Task: estimate the r2SCAN+U result for the (010) surface of Ni(VO)2(PO4)2 (P21/c) (ending in half a plane of O over V).
Answer: surface energy 1.38 J/m²

Q: What does r2SCAN give for the LaNi4Rh (110) surface (Cmmm, no. 65) (top layer half a plane of LaNi, then Ni)?
A: The surface energy is 1.93 J/m².

Task: estimate the r2SCAN result for the Cu2HgSiSeS3 (010) surface (Cm, no. 8) (top layer Cu, then S).
Answer: surface energy 0.49 J/m²

Q: What does r2SCAN give for the TiPd3Al (110) surface (Cmcm, no. 63) (top layer Pd, then Al)?
A: The surface energy is 1.66 J/m².

Q: What does r2SCAN give for the Bi12NiO20 (301) surface (I23, no. 197) (top layer Bi, then Bi and 3 O)?
A: The surface energy is 0.55 J/m².

Task: estimate the r2SCAN result for the V2CAs (0001) surface (P63/mmc, no. 194) (top layer half a plane of As, then V).
Answer: surface energy 1.52 J/m²

Task: estimate the r2SCAN result for the CeAu4Cd2 (101) surface (I4/mmm, no. 139) (top layer half a plane of Ce, then Cd).
Answer: surface energy 1.02 J/m²

Q: What does r2SCAN+rVV10 give for the (10-1) surface of C16H10N4O8Zn2 (P21/c) (ending in 2 O (out of H2O4) over half a plane of C, H2O2 (out of H2O4) and CN)?
A: The surface energy is 0.31 J/m².

Task: estimate the r2SCAN+rVV10 result for the (001) surface of α-As2Te3 (C2/m) (ending in As over Te).
Answer: surface energy 0.26 J/m²

Q: What does r2SCAN give for the ZrCrP (001) surface (Pnma, no. 62) (top layer Zr, then P)?
A: The surface energy is 2.15 J/m².

Q: What does r2SCAN give for the LaAuO3 (100) surface (Pbcm, no. 57) (top layer LaO2, then O)?
A: The surface energy is 0.83 J/m².

Q: What does r2SCAN give for a (101) slab of TmNi2B2C (thulium nickel borocarbide) (I4/mmm, no. 139) (top layer half a plane of Tm, then Ni)?
A: The surface energy is 2.27 J/m².

Q: What does r2SCAN give for the (100) surface of AgP2 (P21/c) (ending in Ag over P)?
A: The surface energy is 0.38 J/m².

Task: estimate the r2SCAN result for the Ba3Lu2O6 (101) surface (I4/mmm, no. 139) (top layer LuO, then O).
Answer: surface energy 0.75 J/m²

Task: estimate the r2SCAN result for a (14-50) slab of KAsF6 (potassium hexafluoroarsenate) (R-3, no. 148) (top layer F, then F, F and KAs).
Answer: surface energy 0.14 J/m²

Q: What does r2SCAN+rVV10 give for the YbMg2Sb2 (0001) surface (P-3m1, no. 164) (top layer Mg, then Sb)?
A: The surface energy is 0.70 J/m².

Q: What does r2SCAN+rVV10 give for the C12H12CdI2N6 (11-1) surface (P-1, no. 2) (top layer 2 H, then 2 H and C2I)?
A: The surface energy is 0.15 J/m².

Task: estimate the r2SCAN result for the EuRh2P2 (103) surface (I4/mmm, no. 139) (top layer Rh, then P).
Answer: surface energy 0.85 J/m²

Q: What does r2SCAN+U+rVV10 give for the MnSb2F12 (011) surface (P-1, no. 2) (top layer F, then F and F)?
A: The surface energy is 0.31 J/m².

Task: estimate the r2SCAN result for the Nd3Pt7Sb4 (100) surface (C2/m, no. 12) (top layer NdPtSb, then Sb).
Answer: surface energy 0.69 J/m²

Q: What does r2SCAN give for the (110) surface of ScNi2Ga (Fm-3m) (ending in ScNi2Ga over ScNi2Ga)?
A: The surface energy is 1.49 J/m².

Task: estimate the r2SCAN result for the HfRuSb (110) surface (F-43m, no. 216) (top layer HfRuSb, then HfRuSb).
Answer: surface energy 1.54 J/m²

Task: estimate the r2SCAN result for the ordered Ba0.5Ca1.5Zn (100) surface (P4mm, no. 99) (top layer half a plane of Ca2Zn, then BaCaZn).
Answer: surface energy 0.68 J/m²

Task: estimate the r2SCAN+rVV10 result for the Ba2Ca2BiSbS (110) surface (I4mm, no. 107) (top layer half a plane of Ca, then Ba2BiSbS).
Answer: surface energy 0.53 J/m²

Q: What does r2SCAN+rVV10 give for the (110) surface of MgGeSb2 (I-42d) (ending in Sb over MgGe)?
A: The surface energy is 0.64 J/m².

Q: What does r2SCAN+rVV10 give for the Ba3Hf2S7 (101) surface (I4/mmm, no. 139) (top layer half a plane of Ba, then S)?
A: The surface energy is 0.67 J/m².

Q: What does r2SCAN+U give for the Ca2ScMoO6 (010) surface (P21/c, no. 14) (top layer O, then O and Ca)?
A: The surface energy is 1.31 J/m².

Task: estimate the r2SCAN+rVV10 result for a (100) slab of Ga3Cl7 (trigallium heptachloride) (Pna21, no. 33) (top layer half a plane of Cl, then Cl).
Answer: surface energy 0.14 J/m²

Q: What does r2SCAN give for a (11-2) slab of CaScO(AsO4) (C2/c, no. 15) (top layer O, then O and O)?
A: The surface energy is 1.14 J/m².

Q: What does r2SCAN+rVV10 give for the C16H12CdN10S2 (001) surface (P-1, no. 2) (top layer H, then CH, H, half a plane of C, half a plane of C, N, C and C)?
A: The surface energy is 0.17 J/m².

Task: estimate the r2SCAN+rVV10 result for the (001) surface of stannite Cu2HgSiTe4 (I-42m) (ending in half a plane of Cu over 2 Te).
Answer: surface energy 0.45 J/m²

Q: What does r2SCAN give for the (100) surface of Pd3Ga7 (Im-3m) (ending in half a plane of Ga over PdGa4)?
A: The surface energy is 1.08 J/m².